Computed values

We ran r²SCAN on Ni4Zn (R-3m) and found that its reflectivity for light of wavelength 450 nm is 64 %, its reflectivity for light of wavelength 550 nm is 67 %, its reflectivity for light of wavelength 633 nm is 68 % and its reflectivity for light of wavelength 650 nm is 68 %. When the lanthanum palladium phosphide LaPd₈P₂ (C2/m, no. 12) is calculated with r²SCAN, the reflectivity for light of wavelength 450 nm is 54 %, the reflectivity for light of wavelength 550 nm is 54 %, the reflectivity for light of wavelength 633 nm is 59 % and the reflectivity for light of wavelength 650 nm is 60 %. When Pd3Pt3Ag2 (C2/m) is calculated with r²SCAN, the reflectivity for light of wavelength 450 nm is 62 %, the reflectivity for light of wavelength 550 nm is 67 %, the reflectivity for light of wavelength 633 nm is 71 % and the reflectivity for light of wavelength 650 nm is 71 %. We ran r²SCAN on LaPdAuSn2 (I-4m2) and found that its reflectivity for light of wavelength 450 nm is 43 %, its reflectivity for light of wavelength 550 nm is 49 %, its reflectivity for light of wavelength 633 nm is 51 % and its reflectivity for light of wavelength 650 nm is 51 %. When VMo₃Cr₄ intermetallic (Pmmm, no. 47) is calculated with r²SCAN, the reflectivity for light of wavelength 450 nm is 59 %, the reflectivity for light of wavelength 550 nm is 60 %, the reflectivity for light of wavelength 633 nm is 60 % and the reflectivity for light of wavelength 650 nm is 60 %. We ran r²SCAN on the palladium copper arsenide Pd₄Cu₃As (I4/mmm, no. 139) and found that its reflectivity for light of wavelength 450 nm is 52 %, its reflectivity for light of wavelength 550 nm is 62 %, its reflectivity for light of wavelength 633 nm is 64 % and its reflectivity for light of wavelength 650 nm is 63 %. When BaMg₂Au₄Al intermetallic (R3̄m, no. 166) is calculated with r²SCAN, the reflectivity for light of wavelength 450 nm is 70 %, the reflectivity for light of wavelength 550 nm is 63 %, the reflectivity for light of wavelength 633 nm is 65 % and the reflectivity for light of wavelength 650 nm is 66 %. We ran r²SCAN on the palladium indium silicide Pd₂InSi (Pmmn, no. 59) and found that its reflectivity for light of wavelength 450 nm is 56 %, its reflectivity for light of wavelength 550 nm is 55 %, its reflectivity for light of wavelength 633 nm is 52 % and its reflectivity for light of wavelength 650 nm is 53 %. We ran r²SCAN on the calcium rhodium arsenide CaRhAs₂ (P4/nmm, no. 129) and found that its reflectivity for light of wavelength 450 nm is 48 %, its reflectivity for light of wavelength 550 nm is 53 %, its reflectivity for light of wavelength 633 nm is 49 % and its reflectivity for light of wavelength 650 nm is 52 %. When In₃Ga₃Sn intermetallic (R3̄, no. 148) is calculated with r²SCAN, the reflectivity for light of wavelength 450 nm is 87 %, the reflectivity for light of wavelength 550 nm is 87 %, the reflectivity for light of wavelength 633 nm is 86 % and the reflectivity for light of wavelength 650 nm is 86 %. We ran r²SCAN on Hf₃Pd₅ intermetallic (P4/mmm, no. 123) and found that its reflectivity for light of wavelength 450 nm is 36 %, its reflectivity for light of wavelength 550 nm is 35 %, its reflectivity for light of wavelength 633 nm is 37 % and its reflectivity for light of wavelength 650 nm is 37 %. When the terbium iron aluminum silicide TbFe₄Al₉Si₆ (P4₂/nmc, no. 137) is calculated with r²SCAN, the reflectivity for light of wavelength 450 nm is 53 %, the reflectivity for light of wavelength 550 nm is 55 %, the reflectivity for light of wavelength 633 nm is 55 % and the reflectivity for light of wavelength 650 nm is 54 %.